HSE06 gives Cd8Se7S (space group F-43m) a ΔE_f of -0.76 eV atom⁻¹.

HSE06 predicts that calcium zinc oxide (Ca4ZnO5) (space group I4) has a ΔE_f of -2.64 eV atom⁻¹.

r2SCAN gives thulium nickel germanide (TmNiGe2) (space group Cmcm) a ΔE_f of -0.70 eV atom⁻¹.

r2SCAN gives cesium bismuth molybdate (space group P2/c) a ΔE_f of -2.06 eV atom⁻¹.

r2SCAN gives intermetallic Lu6Mn23 (space group Fm-3m) a ΔE_f of -0.11 eV atom⁻¹.

r2SCAN+U predicts that ZnNbO3F (space group P2_1/m) has a ΔE_f of -2.68 eV atom⁻¹.

r2SCAN predicts that rutile tin dioxide has a ΔE_f of -1.87 eV atom⁻¹. Experiment gives SnO2 (P42/mnm) a formation enthalpy of -580.8 kJ/mol (cassiterite, 298 K).

r2SCAN predicts that intermetallic Y6MnBi2 (space group P-62m) has a ΔE_f of -0.58 eV atom⁻¹.